{"compound": "dimerized Si(100) (2×1) with one Si-H bond on every dimer atom vs. a-SiO2 with [OH] = 4.1 nm⁻²", "system": "initial uptake of Si2Cl6 with no inhibitor, precursor pressure at the surface 10 Pa", "method": "transition-state theory on HSE06-D3(BJ)//r2SCAN+rVV10 (no better than guessing on published processes)", "remark": "r2SCAN+rVV10 missed its lab check on sticking probabilities; first steps on ideal surfaces, not a film's selectivity; one patch of a glass that a learned potential made; the limits are for a further step that takes 1 s or no time; the slab has a lower form; this approach missed its lab check on selectivity; uptake on SiO2 may be too low", "lower limit of log10 of the uptake rate on H-terminated Si over that on SiO2 (250 °C)": -10.4, "lower limit of log10 of the uptake rate on H-terminated Si over that on SiO2 (400 °C)": -7.8, "lower limit of log10 of the uptake rate on H-terminated Si over that on SiO2 (550 °C)": -6.2, "upper limit of log10 of the uptake rate on H-terminated Si over that on SiO2 (250 °C)": -7.3, "upper limit of log10 of the uptake rate on H-terminated Si over that on SiO2 (400 °C)": -5.4, "upper limit of log10 of the uptake rate on H-terminated Si over that on SiO2 (550 °C)": -4.2}